{"compound": "Ru(CO)4(ads) → Ru(CO)3(ads) + CO(ads) on H-covered Ru(0001), initial H coverage 9.8 atoms nm⁻²", "system": "supercell area of 1.02 nm²", "method": "harmonic transition-state theory on r2SCAN+rVV10//rev-vdW-DF2", "remark": "the same calculation in rev-vdW-DF2 missed its lab check on clean surfaces' barriers; a ligand is bound by another atom than usual; it may split as it lands; may be too fast, as any rise to the separated fragments isn't counted", "log₁₀ of the forward rate constant k_f (s⁻¹) at 200 °C": 11.2, "log₁₀ of the forward rate constant k_f (s⁻¹) at 300 °C": 11.6, "log₁₀ of the forward rate constant k_f (s⁻¹) at 400 °C": 11.9}
{"compound": "splitting of adsorbed H2 into 2 adsorbed hydrogen atoms on the iridium (111) surface carrying 7.8 NH species per square nanometer", "system": "supercell area of 1.03 nm²", "method": "harmonic transition-state theory on optB88-vdW//rev-vdW-DF2", "remark": "the same calculation in rev-vdW-DF2 missed its lab check on clean surfaces' barriers; the layer rearranges into a lower form than its reference; the layer has a lower arrangement that the search missed; the barrier may be too high, as the path starts above the reactants' lowest state; counts from the reactant's rearranged layer; the top may be too high, as its layer is in a higher form than the reactant's; the saddle is mainly another motion than the bond's breaking", "log₁₀ of the forward rate constant k_f (s⁻¹) at 200 °C": 5.5, "log₁₀ of the forward rate constant k_f (s⁻¹) at 300 °C": 6.8, "log₁₀ of the forward rate constant k_f (s⁻¹) at 400 °C": 7.6}
{"compound": "CH3OH(ads) → CH3(ads) + OH(ads) on F-covered Mo(321), initial F coverage 10.8 atoms nm⁻²", "system": "supercell area of 1.11 nm²", "method": "harmonic transition-state theory on RPBE//rev-vdW-DF2", "remark": "a structure isn't fully relaxed; the reactant is unbound in this method, so this means little", "log₁₀ of the forward rate constant k_f (s⁻¹) at 200 °C": 5.3, "log₁₀ of the forward rate constant k_f (s⁻¹) at 300 °C": 7.2, "log₁₀ of the forward rate constant k_f (s⁻¹) at 400 °C": 8.6}
{"compound": "reaction Rh(MeCp)(chd)* → Rh(cyclo[C(CH2)CHCHCHCH])(chd)* + H* on Rh(100)", "system": "chd: 1,3-cyclohexadiene", "method": "harmonic transition-state theory on optB88-vdW//rev-vdW-DF2", "remark": "the same calculation in rev-vdW-DF2 missed its lab check on barriers; an adsorbed state has a lower form, perhaps behind a barrier", "log₁₀ of the forward rate constant k_f (s⁻¹) at 200 °C": 9.2, "log₁₀ of the forward rate constant k_f (s⁻¹) at 300 °C": 9.8, "log₁₀ of the forward rate constant k_f (s⁻¹) at 400 °C": 10.3}
{"compound": "reaction Ni(iPr-amd)2* → Ni(iPr-amd)* + iPr-amd* on Al/Ni-terminated NiAl(110) precovered with 8.5 H per nm²", "system": "1.64 nm² cell, iPr-amd: N,N'-diisopropylacetamidinate", "method": "harmonic transition-state theory on RPBE//rev-vdW-DF2", "remark": "the barrier may be far too high, as the path may not begin at the reactant's lowest pose; the surface itself rearranges; DFT didn't follow the whole path; may be too fast, as any rise to the separated fragments isn't counted; the reactant is unbound in this method, so this means little", "log₁₀ of the forward rate constant k_f (s⁻¹) at 200 °C": 9.4, "log₁₀ of the forward rate constant k_f (s⁻¹) at 300 °C": 10.0, "log₁₀ of the forward rate constant k_f (s⁻¹) at 400 °C": 10.3}
{"compound": "cleavage of CHCNH* into CHCN* and H* on the Al/Cu-terminated (101) surface of θ-phase CuAl2", "method": "harmonic transition-state theory on RPBE//rev-vdW-DF2", "log₁₀ of the forward rate constant k_f (s⁻¹) at 200 °C": 5.7, "log₁₀ of the forward rate constant k_f (s⁻¹) at 300 °C": 7.2, "log₁₀ of the forward rate constant k_f (s⁻¹) at 400 °C": 8.2, "common logarithm of the rate constant of the back reaction in s⁻¹ per site, at 300 °C and unit coverages": 1.2}